DFT results

[PBEsol] Rb2Sb2Al2O7 [P-3m1], on the lattice of K2Sb2Al2O7: average nearest-neighbor distance = 1.966 Å, average distance from the Rb site to its 9 nearest neighbors = 2.971 Å
[r2SCAN] antifluorite dipotassium selenide, cell parameters taken from K2S: average nearest-neighbor distance = 3.208 Å, average distance from the Se site to its 8 nearest neighbors = 3.208 Å